Calculated properties

beta-silicon nitride, rhenium at the silicon position, charge -1, atom: N with 2 Si at 1.66 to 1.67 Å and 1 Re at 1.99 Å, 2.0 Å from the defect | PBEsol ΔSCF on r2SCAN geometries (remark: such values missed their lab check) | ΔEB(N 1s) relative to the same site in the perfect lattice: -1.48 eV | N 1s core-level shift with respect to the site-averaged pristine bulk value: -1.38 eV
amorphous SiO2 bearing 4.1 OH groups per square nanometer, N atom (in C8H26N4Zr; bonded to H, 2 C and Zr; donating an H bond to O; one of 2 alike) of reacted Zr(NMe2)4 (turned into C8H26N4Zr (with H2 from the slab, on O)), surface coverage 0.69 nm⁻² | PBEsol ΔSCF on r2SCAN+rVV10 geometries (remark: not checked against measurements; one small patch, and a learned potential made the glass; the surface is metastable, as it has a lower form; other products may be lower) | N 1s core-electron binding energy shift (ΔCEBE) from N attached to 2 C and one Zr in gaseous Zr(N(CH3)2)4: 2.36 eV